## diamond cubic elemental silicon [Fd-3m, No. 227], substitutional Zn impurity neighboring a substitutional Ge impurity, charge 0, spin 1, about Cs symmetry, nucleus: Si with 4 Si at 2.36 to 2.37 Å, 6.68 Å from the atom with the most spin, mean of 2 alike
PBEsol on HSE06 geometries results
remark: the ground state is unsure
net spin on the atom (in its Voronoi cell): 0.028 electrons

## 3C-SiC [F-43m], vacancy of C, 3C polytype, charge +1, spin 1/2, about Cs symmetry, nucleus: Si with 3 C at 1.86 to 1.90 Å, 3.04 Å from the atom with the most spin
r2SCAN on HSE06 geometries results
net spin on the atom (in its Voronoi cell): 0.145 electrons

## baddeleyite-type hafnium(IV) oxide, F at an interstitial site neighboring a F substitutional on O, charge -1, spin 1/2, on the O site with 3 Hf at a mean 2.08 Å, about C1 symmetry, nucleus: Hf with 7 O at 2.05 to 2.26 Å, 3.42 Å from the atom with the most spin
HSE06 results
net spin on the atom (in its Voronoi cell): 0.015 electrons
net s spin on the atom (in its PAW sphere): 0.001 electrons
net d spin on the atom (in its PAW sphere): 0.015 electrons

## alpha-quartz SiO2 [P3221], interstitial Fe, charge +2, spin 2, about C1 symmetry, nucleus: Si with 4 O at 1.58 to 1.67 Å, 2.85 Å from the atom with the most spin, mean of 2 alike
r2SCAN on HSE06 geometries results
net spin on the atom (in its Voronoi cell): 0.001 electrons

## β-trisilicon tetranitride, Au at an interstitial site, charge 0, spin 1/2, about C3h symmetry, nucleus: Si with 4 N at 1.72 to 1.75 Å, 3.09 Å from the atom with the most spin, mean of 6 alike
HSE06 results
net spin on the atom (in its Voronoi cell): 0.002 electrons